Cd2SSe in P-4m2, -1.2% biaxial strain in the (001) plane | PBE | hole mass (harmonic mean over directions): 0.206 m_e | energy relative to the unstrained cell: 1.255 meV/atom | mean in-plane stress, positive in tension: -0.561 GPa
monoclinic LaAs3O8 in Cm | LAK (remark: doubtful) | hole mass (harmonic mean over directions): 3.567 m_e
cubic SiGe3C4 in P-43m | r2SCAN+D3(BJ) | hole mass (harmonic mean over directions): 0.432 m_e
GaAlBN3 in Cmcm | rev-vdW-DF2 | hole mass (harmonic mean over directions): 0.940 m_e
rhombohedral AgLiNb2O6 in R3 | mBJ (remark: doubtful) | hole mass (harmonic mean over directions): 2.637 m_e
Li2GeS3 in Cc, +2.25% shear strain between [001] and [010] | PBE (remark: doubtful) | hole mass (harmonic mean over directions): 0.828 m_e
trigonal Sc5InN6 in P-3m1 | WC (remark: doubtful: the gap is so narrow that the bands may be inverted) | hole mass (harmonic mean over directions): 0.378 m_e
trigonal Ge2In2O5 in P-3m1, at the lattice parameters of Ge2Ga2O5 | LDA | hole mass (harmonic mean over directions): 0.710 m_e